Simulation summary

[r2SCAN+rVV10] CrB4 (Immm): calculated band gap Eg = 0.00 eV
[DFT (PBEsol)] GaAl4N2P3 (I-4m2), +0.8% biaxial strain in the (001) plane: calculated band gap Eg = 0.00 eV
[hybrid DFT (HSE06)] TiCu2Ga (Fm-3m): calculated band gap Eg = 0.00 eV
[HSE06+D3(BJ)] 2H-tantalum disulfide, -1.5% uniaxial strain along [1-100]: calculated band gap Eg = 0.00 eV
[DFT (PBEsol)] MgZn2In2Se6 (P1), +2% biaxial strain in the (100) plane, other dimensions held: calculated band gap Eg = 0.89 eV
[WC] Hf3TaC (Pm-3m): calculated band gap Eg = 0.00 eV
[GW (G₀W₀@HSE06)] LaTaO4 (C2/c): calculated band gap Eg = 6.20 eV
[DFT (PBEsol)] MgCdHgMnO4 (Cm), on the lattice of MgCdHgZnO4: calculated band gap Eg = 0.00 eV
[hybrid DFT (HSE06)] NbFeP (F-43m), on the lattice of NbFeAs: calculated band gap Eg = 1.33 eV
[hybrid DFT (HSE06)] Ag2CdGeCl6 (R3): calculated band gap Eg = 3.63 eV
[sX-LDA] CdI2-type hafnium diselenide, -1% uniaxial strain along [0001]: calculated band gap Eg = 0.70 eV; vs experiment: unstrained HfSe2 (CdI2 type, P-3m1): band gap = 1.13 eV (indirect, optical absorption)
[hybrid DFT (HSE06)] CdHg2Zn2Te5 (R3m): calculated band gap Eg = 0.87 eV
[hybrid DFT (HSE06)] ScAlTa2O8 (P2/m): calculated band gap Eg = 3.87 eV
[hybrid DFT (HSE06)] Cs4Cu4Te3Se (Cm), -1.5% uniaxial strain along [100]: calculated band gap Eg = 2.55 eV
[HSE12] Ta2Mo2S7Se (P3m1): calculated band gap Eg = 0.00 eV
[hybrid DFT (HSE06)] Ag2ZnGeSe3S (Cm): calculated band gap Eg = 0.97 eV
[HSE06+D3] Hf2SnS4Se2 (P-3m1): calculated band gap Eg = 1.23 eV
[hybrid DFT (HSE06)] BaSrAu4Ag2Zn4 (C2/m): calculated band gap Eg = 0.00 eV
[optB86b-vdW] Ti3W3Si4 (Amm2): calculated band gap Eg = 0.00 eV
[hybrid DFT (HSE06)] LaScCu2O2Te2 (P4mm), on the lattice of LaYCu2O2Te2: calculated band gap Eg = 0.93 eV
[DFT (r2SCAN)] Hf2Co (P-3m1) (remark: doubtful): calculated band gap Eg = 0.00 eV; vs experiment: Hf2Co (E9_3, Fd-3m): band gap = 0 eV (a metal, no gap)
[MN12-SX] GaBNP (P3m1), at 4 GPa: calculated band gap Eg = 1.35 eV
[hybrid DFT (HSE06)] SrNiSn3 (I4mm): calculated band gap Eg = 0.00 eV; vs experiment: band gap = 0 eV (a metal, no gap)
[PBEsol+U] Y2Ni2Ga (Immm): calculated band gap Eg = 0.00 eV
[hybrid DFT (HSE06)] Ga2AlB2P5 (Cm): calculated band gap Eg = 1.17 eV
[hybrid DFT (HSE06)] Ca2RuN2 (I4/mmm): calculated band gap Eg = 0.00 eV
[hybrid DFT (HSE06)] MgHg2Zn2Te5 (R3m): calculated band gap Eg = 1.06 eV
[hybrid DFT (HSE06)] ZnTe (F-43m): calculated band gap Eg = 2.25 eV; vs experiment: band gap = 2.26 eV (cubic, 300 K)
[HISS+SOC] Ti2WMoS2Se6 (Pmm2): calculated band gap Eg = 0.00 eV
[hybrid DFT (HSE06)] KIn2TaSe4 (I-42m): calculated band gap Eg = 2.33 eV
[hybrid DFT (HSE06)] Li2SrPbAs2 (P-3m1), on the lattice of Li2SrPbSb2: calculated band gap Eg = 0.70 eV
[hybrid DFT (HSE06)] LaYCu2S4 (P-3m1), +1.5% biaxial strain in the (11-20) plane, other dimensions held: calculated band gap Eg = 2.96 eV